Simulation summary

Pd4Te [P-421c], (001) surface, 14.4 Å film by rVV10 → workfunction 4.96 eV
triclinic KBr₃ (potassium tribromide) [P1̄, #2], (001) slab, 7.0 Å thick film by WC → electron affinity χ 3.80 eV
tetragonal AuSn₅Sb₄ (100) surface [I4/mmm, #139], 6.4 Å thick film by optB88-vdW (remark: doubtful) → mean density of states in a window of roughly ±0.2 eV centred on EF 0.472 states/eV per atom
orthorhombic Bi₃InTe₆ (010) surface [Cmc2₁, #36], 7.6 Å thick film by HISS → electron affinity χ 4.24 eV
monoclinic Ge₃Si₂ [C2/c, #15], Ga_Ge center (site 1 of 3), site fraction 1/18 by vdW-DF3-opt2 → computed maximum bandgap in the neighbourhood of the Fermi energy 0.407 eV, computed occupied-unoccupied gap 0.000 eV; vs experimental value: Si0.4Ge0.6 (alloy, amorphous): optical gap 1.41 eV (film, hydrogenated alloy)
monoclinic Zr₂WCr₂Mo [C2/m, #12] by PBEsol → volume per atom 16.3 Å3/atom
monoclinic PbCd₂Sn₂Te₅ [Cm, #8] by MS0 (remark: doubtful: it includes the strain energy of another functional's geometry) → heat of formation -0.27 eV atom⁻¹
Ba7Tl13ZnS14 [R3] by HISS → computed maximum bandgap in the neighbourhood of the Fermi energy 0.989 eV, computed occupied-unoccupied gap 0.685 eV, largest local magnetic moment (spin contribution) 0.087 μ_B